DFT results

Within DD-PBE0, interstitial oxygen in amorphous indium gallium zinc oxide (In:Ga:Zn = 10:1:1) (at a site where it rests at charge 0 as a peroxide ion, with O bonded to In at 2.23 Å, In at 2.25 Å, and O bonded to Zn at 1.97 Å, In at 2.26 Å, In at 2.41 Å, Fermi level at the conduction band minimum, against ½O2) (remark: a learned potential made the glass; not checked against measurements, and a related check on crystals missed; a single hole may be bound too weakly; one site in one model) is found to have a defect formation energy, q = -1 of 0.48 eV. Within r2SCAN meta-GGA, F occupying the oxygen site in a-In2O3 (site: O, original bonds: In 2.12/2.15/2.17/2.47 Å, Fermi level: CBM, reference states: ½F2 and ½O2) (remark: a learned potential made the glass; not checked against measurements; one site in one model) is found to have a defect formation energy, q = +1 of -1.73 eV.